Within HSE06-D3(BJ)//r2SCAN+rVV10 with a ωB97M-V cluster correction, the etch step (*NH)(*O)2SiF + HCl(g) → (*NH)(*O)SiClF + *OH (HCl breaking the Si-O back bond; NH in place of one of the site's O neighbours) on α-cristobalite SiO2(101) with 4.9 single silanols per nm² (1.63 nm² cell) (remark: not checked against measurements) is found to have an adsorption energy ΔE_ads of the unreacted species (more negative = more strongly bound) of -0.35 eV and an energy of reaction (infinitely separated reactants to product) of 0.84 eV.